First-principles data

We ran PBE0-D3(BJ)/SMD//B3LYP-D4 on the aqueous cleavage of the Si-O bond of Si(CH3)(OH)2-OSiH3 (a cluster model of a low-k organosilicate) by acid hydrolysis with H3O⁺ (4 further explicit waters, etchant at 1 mol/L, associative path) (remark: this method missed its lab check; probably too high, as the hydronium must stay beside the bond) and found that its activation free energy at 25 °C (largest rise from the reactants or any earlier minimum) is 82.1 kJ mol⁻¹ and its common logarithm of the transition-state theory (TST) rate per bond per second in 1 molar etchant at 25 °C is -1.6. When the aqueous oxidation of the Si-H bond of SiH2(CH3)-H (a cluster model of hydrogen-rich SiC or SiCO) by HO2⁻ (reactants plus 3 explicit H2O, etchant conc. 1 M, multistep oxidative route) is calculated with r²SCAN-D4/SMD//B3LYP-D4 (remark: this method missed its lab check), the activation free energy at 25 °C (largest rise from the reactants or any earlier minimum) is 44.5 kJ mol⁻¹ and the common logarithm of the transition-state theory (TST) rate per bond per second in 1 molar etchant at 25 °C is 5.0. When Nb–N bond cleavage in NbO(OH)2-NHNbO(OH)2 (a cluster model of an oxidized niobium nitride surface) by HCl in aqueous solution (microsolvated by 3 additional H2O, c(preassociated etchant) = 1 mol/L, entering ligand first adds to the metal center) is calculated with ωB97M-V/C-PCM//B3LYP-D4 (remark: this method missed its lab check; the metal has fewer neighbors than in many solids, so may react far more easily than its film; the metal may hold too few waters; ωB97M-V's barriers on metals are below measured ones; forms with a further bridge, which can be much lower, were left out), the activation free energy at 25 °C (largest rise from the reactants or any earlier minimum) is 31.5 kJ mol⁻¹ and the per-bond log10 TST rate (rate in s⁻¹) for 1 M preassociated etchant at T = 25 °C is 7.3. When the aqueous cleavage of the Zr-O bond of Zr(OSiH3)2(OH)-OSiH3 (a cluster model of a silicate of Zr) by HF with H3O⁺ (3 further explicit waters, etchant at 1 mol/L, its parts already together, a second alternative to the lowest path found, a path on which the metal first binds the new group) is calculated with ωB97M-V/C-PCM//B3LYP-D4 (remark: this method missed its lab check; the vibrations don't confirm a saddle; the metal has fewer neighbors than in many solids, so may react far more easily than its film; the metal may hold too few waters; ωB97M-V's barriers on metals are below measured ones; forms with a further bridge, which can be much lower, were left out), the activation free energy at 25 °C (largest rise from the reactants or any earlier minimum) is 56.9 kJ mol⁻¹.